DFT results

InAlSb2 in I-42d, +3% biaxial strain in the (001) plane
functional: HSE06 hybrid DFT
computed band gap: 0.80 eV

cadmium zinc oxide (CdZnO₂) in P3m1, -1.5% (0001) biaxial strain, out-of-plane dimension fixed
functional: PBEsol0
computed band gap: 2.07 eV